Calculated properties

compound  symmetry  method  result
La<sub>2</sub>NiIr<sub>3</sub>Sn<sub>4</sub>  P-4m2  DFT-r2SCAN  quadrupole coupling size (Ni) 20.4 MHz; highest NQR line (Ni) 10.2 MHz
GaSnI<sub>2</sub>Cl  Cmcm  r2SCAN+rVV10  quadrupole coupling size (Cl) 8.47 MHz; highest NQR line (Cl) 4.36 MHz
HfTi2Rh3  P4/mmm  DFT-r2SCAN  quadrupole coupling size (Ti) 5.57 MHz; highest NQR line (Ti) 1.19 MHz
CsTl2SbCl6  R3  r2SCAN+rVV10  quadrupole coupling size (Sb) 74.3 MHz; highest NQR line (Sb) 22.3 MHz
CaLaFe2Ge4  P1  DFT-r2SCAN  quadrupole coupling size (La) 11.9 MHz; highest NQR line (La) 2.50 MHz
Sn(OH)Br  C2/m  r2SCAN+rVV10  quadrupole coupling size (Br) 93.2 MHz; highest NQR line (Br) 49.5 MHz
Ba2CmMoO6  P-1  r2SCAN+U  quadrupole coupling size (Mo) 3.50 MHz; highest NQR line (Mo) 1.04 MHz
Ba<sub>3</sub>SrIn  C2/m  DFT-r2SCAN  quadrupole coupling size (In) 81.9 MHz; highest NQR line (In) 13.4 MHz